DFT (PBEsol) gives InAl2P3 (space group Imm2) a V/N of 21.9 Å³/atom.
SevenNet-0 (machine-learned potential) gives NaLaHf2O6 (space group I-42m) (+2% biaxial strain in the (110) plane) a V/N of 13.9 Å³/atom.
DFT (PBEsol) gives rhombohedral PbSnSSe (space group R3m, no. 160) (pressure: 1 GPa) a V/N of 25.5 Å³/atom.
PET-OMAD-S (machine-learned potential) gives trigonal Hf5NbN6 (space group P-3m1, no. 164) ((0001) in-plane biaxial strain of -0.5%) a V/N of 11.2 Å³/atom.
DFT (PBE) gives rhombohedral ordered Sc0.5In0.5N (space group R-3m, no. 166) (uniaxial [1-100] strain of +4.5%) a V/N of 12.6 Å³/atom.
DFT (PBE) predicts that trigonal ordered Sn0.625Si0.375 (space group P3m1, no. 156) (pressure: 2 GPa) has a V/N of 28.7 Å³/atom.
PBE+U predicts that orthorhombic Mn3Rh2O8 (space group Cmce, no. 64) has a V/N of 11.5 Å³/atom.
rigid-ion Morse (force field) predicts that MgZnGe2O6 (space group R3) (-1.6% uniaxial strain along [11-20]) has a V/N of 9.8 Å³/atom.